DFT results

amorphous HfO₂ with a surface OH density of 6.7 nm⁻², reaction O-ZrCl3* + H2O → O-ZrCl2(OH)* + HCl (co-reactant's ligand exchange; following O-H* + ZrCl4 → O-ZrCl3* + HCl; the grafted Zr is bonded to one O and one OH of the surface), simulation cell of area 1.19 nm²
functional: r²SCAN+rVV10
remark: one patch of a glass that a learned potential made; the saddle may be that of another motion; charges from the smooth valence density
net Bader charge of the reacting Zr at the TS: 2.55 e
net Bader charge of the reacting Cl at the TS: -0.32 e
net Bader charge of the reacting O at the TS: -1.33 e
net Bader charge of the reacting H at the TS: 0.33 e

pristine (001) facet of monoclinic-phase ZrO₂, etch step CF4(g) → CF3 (on 1 O and 1 Zr) + F (on 2 Zr) (CF4 breaking its C-F bond), in-plane cell area of 1.07 nm²
functional: r²SCAN+rVV10
remark: the surface is metastable, as it has a lower form; charges from the smooth valence density
Bader charge on the reacting Zr in the TS: 2.67 e
Bader charge on the reacting O in the TS: -1.21 e
Bader charge on the reacting C in the TS: 2.44 e
Bader charge on the reacting F in the TS: -0.69 e